Computed values

crystal	symmetry	method	states at the Fermi level [per eV per atom]
Mo3CrB4	Imm2	r2SCAN	0.32